## bare monoclinic-phase HfO2 (001) substrate, surface Hf atom (bonded to 6 O, and to F of the adsorbate; 1.0 Å below the adsorbate-free surface's top heavy atom; one of 2 alike) beside intact adsorbed MoF6, adsorbate coverage of 0.95 per nm²
r2SCAN ΔSCF on r2SCAN+rVV10 geometries results
remark: its lab check passed, but had no case like this; the surface is metastable, as it has a lower form; partly dissociated, with a bond stretched by over 18%; its calibration, in a metal, may not carry over; at best metastable, as a reacted form is lower; a bond of the surface opens; less sure for a transition metal in a compound
BE(Hf 4f7/2) relative to E_vac of the surface prior to adsorption (single-line experimental calibration): 22.10 eV